Computed values

Calculations on Zn4SSeTe2 (space group P-4m2, no. 115) with DFT (PBEsol) yield a lowest zone-center optical phonon frequency (negative if imaginary) of 49.34 1/cm.

Calculations on 3R graphite (C) (+1% uniaxial strain along [11-20], other dimensions held) with rev-vdW-DF2 yield a strain energy of 2.768 meV per atom and a uniaxial stress (+ tensile, − compressive) of 10.27 GPa.

With DFT (PBEsol), we obtain for CdZnSSe (space group P2/m, no. 10) an atomic volume of 19.2 Å³ per atom.

Calculations on Pb2Sn2HgTe5 (space group P1, no. 1) with DFT (PBEsol) yield an atomic volume of 31.1 Å³ per atom.

Calculations on CrNi7 (space group P4/mmm, no. 123) with r2SCAN meta-GGA (remark: doubtful) yield a maximum atom-resolved spin moment of 2.708 μ_B.

Calculations on NiBi2O6 (space group P42/mnm, no. 136) (spins alternating (001) planes) with BEEF-vdW (remark: doubtful: it includes the strain energy of another functional's geometry) yield a relative energy E_rel (FM-initialized state taken as zero) of 18.58 meV per Ni atom.

With HSE06 hybrid DFT, we obtain for Li2TlAsS4 (space group I-42m) (+1.5% biaxial strain in the (100) plane, other dimensions held) an absorption edge at α = 10 μm⁻¹ of 3.764 eV, a reflectance at 589 nm of 16.68 %, a n(589 nm) of 2.381, a 589 nm extinction coefficient of 0.000, a n(193 nm) of 2.300 and a 193 nm extinction coefficient of 1.230.

With rev-vdW-DF2, we obtain for α-N (space group Pa-3, no. 205) (-3.6% uniaxial strain along [110]) (remark: doubtful) a hole effective mass (harmonic mean over directions) of 6.594 mₑ.

Calculations on Ba2MnS3 (space group Pnma, no. 62) with PBEsol+DMFT (remark: not the ground state) yield a largest persistent d-electron local moment in the paramagnet of 4.720 μ_B and a maximum equal-time d-shell moment of 4.750 μ_B.

With HSEsol, we obtain for C2H4N4 (space group P21/c, no. 14) (at 1.5 GPa) a calculated energy gap of 6.16 eV.

With TPSS, we obtain for Sc3PtCu2Al3 (space group P-62m, no. 189) (remark: doubtful: it includes the strain energy of another functional's geometry) an enthalpy of formation of -0.63 eV/atom.

With PET-MAD-S 1.6 (machine-learned potential), we obtain for Fr3CuAg2Bi2 (space group C2/m, no. 12) (C2/m order with 67% unlike pairs) an atomic volume of 39.2 Å³ per atom.

Calculations on Ba3ZnAs2O (space group P4/mmm) (at 0.5 GPa) with r2SCAN meta-GGA yield a hole effective mass (harmonic mean over directions) of 0.333 mₑ and a median optical excitation energy of 4.293 eV.

Calculations on Cs2MgPbP2 (space group P-4m2, no. 115) with PET-OMat-S (machine-learned potential) yield an atomic volume of 33.8 Å³ per atom.

With GW (G0W0 from HSE06), we obtain for Rb2SrSn2S4 (space group C2/m, no. 12) (-1% biaxial strain in the (001) plane) a calculated energy gap of 1.91 eV.

With HSE06+D3(BJ), we obtain for Zr2SnTiTe8 (space group C2/m, no. 12) a calculated energy gap of 0.00 eV.

With SevenNet-l3i5 (machine-learned potential), we obtain for In3Al3P2As4 (space group P3m1, no. 156) a compression modulus of 58 GPa.

With r2SCAN meta-GGA, we obtain for Ag2YGaGeO6 (space group C2, no. 5) a D_calc of 5.801 g/cm^3, a mean NN distance of 1.987 Å, a lattice parameter along the a axis of 5.350 Å, a b lattice parameter of 9.326 Å, a unit-cell edge length c of 6.309 Å and a lattice angle β of the conventional cell of 99.11 °.

With HSE06 hybrid DFT, we obtain for Ge2H12B2N2 (space group P21/c, no. 14) (at 3 GPa) a calculated minimum direct band gap of 4.626 eV.

Calculations on ZrCoAs (space group P4/nmm, no. 129) (on the lattice of ZrIrAs) with OFR2 yield a near-Fermi-level density of states (DOS, window half-width ≈ 0.2 eV) of 0.981 states/eV per atom.

Calculations on Co2FeSi (space group Fm-3m, no. 225) (+3% uniaxial strain along [111]) with r2SCAN meta-GGA yield a magnetic moment of 1.50 μ_B/atom. When unstrained Co2FeSi (Fm-3m) is measured, the saturation moment per atom is 1.49 μB (at 4.2 or 5 K).

With r²SCAN+D3(BJ)-ATM, we obtain for Ge2H6O2Se (space group Cmcm, no. 63) (on the lattice of Ge2H6O2S) (remark: doubtful) a hole effective mass (harmonic mean over directions) of 1.238 mₑ.

With HSE06 hybrid DFT, we obtain for GaB2As3 (space group P63mc) (+0.5% biaxial strain in the (0001) plane) a calculated energy gap of 0.65 eV.

Calculations on In2GaAlN4 (space group Imm2) (+2% biaxial strain in the (001) plane) with DFT (PBEsol) yield an atomic volume of 13.4 Å³ per atom.